DFT results

Formula & Space group & Theory & Result \\
\hline
Sr2CeTaO6 & P21/c & r²SCAN+U & average net Bader charge per Sr atom 1.61 e; average net Bader charge per Ce atom 2.09 e; average net Bader charge per Ta atom 3.01 e; average net Bader charge per O atom -1.39 e \\
C5H7N3O2S & P2_1/c, monoclinic & r²SCAN+rVV10 & average net Bader charge per C atom 0.77 e; average net Bader charge per H atom 0.24 e; average net Bader charge per O atom -1.25 e; average net Bader charge per N atom -1.00 e; average net Bader charge per S atom -0.01 e \\
AlCuZr & Imm2, orthorhombic & r²SCAN & average net Bader charge per Zr atom 1.38 e; average net Bader charge per Cu atom -1.81 e; average net Bader charge per Al atom 0.43 e \\
Na3Ga3Te2O12 & Ia-3d & r²SCAN & average net Bader charge per Na atom 0.89 e; average net Bader charge per Ga atom 1.97 e; average net Bader charge per Te atom 3.52 e; average net Bader charge per O atom -1.30 e \\
C16H18ClN3O2 & P-1, triclinic & r²SCAN+rVV10 & average net Bader charge per C atom 0.11 e; average net Bader charge per H atom 0.24 e; average net Bader charge per O atom -1.25 e; average net Bader charge per N atom -0.96 e; average net Bader charge per Cl atom -0.76 e \\
K4O2Br3 & C2/c, monoclinic & r²SCAN+rVV10 & average net Bader charge per K atom 0.85 e; average net Bader charge per O atom -0.45 e; average net Bader charge per Br atom -0.83 e \\
Zr2RhTe4 & C2/m, monoclinic & r²SCAN+rVV10 & average net Bader charge per Rh atom -0.19 e; average net Bader charge per Zr atom 1.60 e; average net Bader charge per Te atom -0.75 e \\
Ag2Au3Ga2 & C2/m & r²SCAN & average net Bader charge per Ag atom 0.12 e; average net Bader charge per Au atom -0.47 e; average net Bader charge per Ga atom 0.60 e \\
LaPdCuSn2 & P21/m & r²SCAN & average net Bader charge per La atom 1.57 e; average net Bader charge per Pd atom -1.04 e; average net Bader charge per Cu atom -0.39 e; average net Bader charge per Sn atom -0.07 e \\
PuYbRa2O6 & Fm-3m, cubic & r²SCAN+U & average net Bader charge per Ra atom 1.61 e; average net Bader charge per Yb atom 2.13 e; average net Bader charge per Pu atom 2.56 e; average net Bader charge per O atom -1.32 e \\
FeCuAg2F7 & C2/c, monoclinic & r²SCAN+U & average net Bader charge per Ag atom 0.82 e; average net Bader charge per Cu atom 1.45 e; average net Bader charge per Fe atom 2.14 e; average net Bader charge per F atom -0.75 e \\
Pt3Ti2Mg2 & R3m, rhombohedral & r²SCAN & average net Bader charge per Mg atom 1.59 e; average net Bader charge per Ti atom 1.55 e; average net Bader charge per Pt atom -2.09 e \\
La15Ge9O & P6_3mc, hexagonal & r²SCAN & average net Bader charge per La atom 1.25 e; average net Bader charge per Ge atom -1.89 e; average net Bader charge per O atom -1.44 e \\
Ga9Rh2Sc3 & Immm, orthorhombic & r²SCAN & average net Bader charge per Sc atom 1.53 e; average net Bader charge per Rh atom -0.99 e; average net Bader charge per Ga atom -0.29 e \\
InNb4C3 & P6_3/mmc, hexagonal & r²SCAN & average net Bader charge per Nb atom 1.51 e; average net Bader charge per In atom -0.49 e; average net Bader charge per C atom -1.85 e \\
GdCuPb & P63/mmc & r²SCAN & average net Bader charge per Gd atom 1.51 e; average net Bader charge per Cu atom -0.41 e; average net Bader charge per Pb atom -1.09 e \\
RbH2PO4 & I-42d, tetragonal & r²SCAN & average net Bader charge per Rb atom 0.90 e; average net Bader charge per H atom 0.67 e; average net Bader charge per P atom 3.88 e; average net Bader charge per O atom -1.53 e \\
CuBa2S3 & Immm, orthorhombic & r²SCAN+rVV10 & average net Bader charge per Ba atom 1.46 e; average net Bader charge per Cu atom 0.57 e; average net Bader charge per S atom -1.16 e \\
SnPdRhNi & I-4m2, tetragonal & r²SCAN & average net Bader charge per Ni atom 0.18 e; average net Bader charge per Rh atom -0.51 e; average net Bader charge per Pd atom -0.44 e; average net Bader charge per Sn atom 0.78 e \\
NbPN3 & Amm2, orthorhombic & r²SCAN & average net Bader charge per Nb atom 2.18 e; average net Bader charge per P atom 3.57 e; average net Bader charge per N atom -1.92 e \\
In3BrCl5 & Cmmm, orthorhombic & r²SCAN+rVV10 & average net Bader charge per In atom 1.26 e; average net Bader charge per Br atom -0.56 e; average net Bader charge per Cl atom -0.65 e \\
NiCuLa2O6 & R-3, rhombohedral & r²SCAN+U & average net Bader charge per La atom 2.17 e; average net Bader charge per Cu atom 1.32 e; average net Bader charge per Ni atom 1.45 e; average net Bader charge per O atom -1.18 e \\
KZn(BH4)Cl2 & P21/m & r²SCAN & average net Bader charge per K atom 0.89 e; average net Bader charge per Zn atom 1.14 e; average net Bader charge per B atom 1.78 e; average net Bader charge per H atom -0.60 e; average net Bader charge per Cl atom -0.70 e \\
Zr4C2SbSe & P-6m2 & r²SCAN & average net Bader charge per Zr atom 1.71 e; average net Bader charge per C atom -2.22 e; average net Bader charge per Sb atom -1.10 e; average net Bader charge per Se atom -1.31 e \\
wolframite-type VFeO4 & P2/c, monoclinic & r²SCAN+U & average net Bader charge per Fe atom 1.98 e; average net Bader charge per V atom 2.39 e; average net Bader charge per O atom -1.09 e \\
PdLiCl4 & P-1, triclinic & r²SCAN+rVV10 & average net Bader charge per Li atom 0.91 e; average net Bader charge per Pd atom 0.95 e; average net Bader charge per Cl atom -0.46 e \\
Zn7CuLa2 & P-4m2, tetragonal & r²SCAN & average net Bader charge per La atom 1.49 e; average net Bader charge per Cu atom -0.44 e; average net Bader charge per Zn atom -0.36 e \\
CuYSe2 & P2_1/c, monoclinic & r²SCAN & average net Bader charge per Y atom 1.95 e; average net Bader charge per Cu atom 0.33 e; average net Bader charge per Se atom -1.14 e \\
Zn11PdHf & C2/m, monoclinic & r²SCAN & average net Bader charge per Hf atom 1.50 e; average net Bader charge per Pd atom -0.87 e; average net Bader charge per Zn atom -0.06 e \\
Ag4SiSe4 & Cm, monoclinic & r²SCAN & average net Bader charge per Ag atom 0.34 e; average net Bader charge per Si atom 2.14 e; average net Bader charge per Se atom -0.88 e \\
Sn2Ni2ScLa & P-3m1, trigonal & r²SCAN & average net Bader charge per La atom 1.51 e; average net Bader charge per Sc atom 1.53 e; average net Bader charge per Ni atom -0.77 e; average net Bader charge per Sn atom -0.75 e \\
(C2H10N2)Br2 & C2/m, monoclinic & r²SCAN+rVV10 & average net Bader charge per C atom 0.29 e; average net Bader charge per H atom 0.32 e; average net Bader charge per N atom -1.13 e; average net Bader charge per Br atom -0.75 e \\